Calculated properties

Formula  Symmetry  System  Method  Remark  Result
CdHg3Zn4S8  P3m1  -  Stillinger-Weber (force field)  -  volume per atom 22.3 Å3/atom
Ga2AsBi  I-42d  -  HSE06  -  calculated electronic band gap 0.00 eV
C9H7P3  P-1, #2  -1% isotropic strain within the (001) plane  PBEsol+D3  -  calculated direct gap Eg,dir 1.370 eV
Bi1 Cs1 Sr1  P4/nmm, #129  -  HSE06  -  calculated direct gap Eg,dir 1.399 eV; directionally averaged hole effective mass (harmonic mean) 1.022 m_e; median optical excitation energy 3.653 eV
ScGaAl2O6  P-3m1  on the lattice of ScInAl2O6  GGA-PBEsol  without LO-TO splitting  highest Γ-point phonon frequency 711 cm-1
O9 Pb3 Ru1 Ti1 Zr1  Amm2, #38  ε_biax = +2.4% in the (100) plane, all other strains zero  GGA-PBEsol  -  density of states within about 0.4 eV of the Fermi energy 0.222 states/eV per atom; spin polarisation in the vicinity of the Fermi level -35.61 %; maximum atom-resolved spin moment 1.060 Bohr magnetons; strain energy per atom 13.18 meV per atom; ⟨σ∥⟩ (tension positive) 6.143 GPa
Ga1 In3 Se1 Te3  Cm, #8  -1.5% uniaxial strain parallel to [010]  r²SCAN  -  density of states within about 0.2 eV of the Fermi energy 0.402 states/eV per atom; strain energy per atom 1.089 meV per atom; σ_uniaxial (tensile > 0) -0.763 GPa
Ti2Pt3S4Se6  P3m1  -  r²SCAN+D3(BJ)  doubtful: it includes the strain energy of another functional's geometry  enthalpy of formation -0.84 eV per atom